{"formula": "SiO2/Si0.75Ge0.25(001) interface with the Si0.75Ge0.25 strained to Si", "case": "Si dangling bond (backed by two Si and one Ge, a model of the Pb1 centre) with B in place of the Si near the interface, 1.0 Å into the Si0.75Ge0.25 from interface 1", "xc": "r2SCAN", "remark": "one site in one model; not checked against measurements", "passivation reaction energy (negative if exothermic) exchanging atoms with α-rhombohedral B and Si (Fermi level at mid-gap of Si0.75Ge0.25) [eV]": 0.05}